First-principles data

dissociation of adsorbed Mo(cyclo[CCHCHCHCH])(CO)₂(NO) into Mo(CO)₂(NO)* and cyclo[CCHCHCHCH]* on Mo(111) by harmonic transition-state theory on RPBE//rev-vdW-DF2 (remark: the barrier may be far too high, as the path may not begin at the reactant's lowest pose; no saddle was found on the path) => log10(k_f/s⁻¹) at 200 °C 10.7, log10(k_f/s⁻¹) at 300 °C 11.5, log10(k_f/s⁻¹) at 400 °C 12.1, base-10 logarithm of the per-site reverse rate constant in s⁻¹ at 300 °C and unit coverages 4.2
surface reaction CH₃C(CH)C(CH₂)CH₂_ads → CH₃C(C)C(CH₂)CH₂_ads + H_ads on single-crystal Ru(10-15) by harmonic transition-state theory on r2SCAN+rVV10//rev-vdW-DF2 (remark: the same calculation in rev-vdW-DF2 missed its lab check on barriers) => log10(k_f/s⁻¹) at 200 °C 13.0, log10(k_f/s⁻¹) at 300 °C 13.1, log10(k_f/s⁻¹) at 400 °C 13.1, base-10 logarithm of the per-site reverse rate constant in s⁻¹ at 300 °C and unit coverages 5.2
the reaction Rh(CH2CHCH2)* → Rh* + CH2CHCH2* on Rh(211) by harmonic transition-state theory on optB88-vdW//rev-vdW-DF2 (remark: the same calculation in rev-vdW-DF2 missed its lab check on barriers; no saddle was found on the path) => log10(k_f/s⁻¹) at 200 °C 13.0, log10(k_f/s⁻¹) at 300 °C 13.1, log10(k_f/s⁻¹) at 400 °C 13.1, base-10 logarithm of the per-site reverse rate constant in s⁻¹ at 300 °C and unit coverages 11.6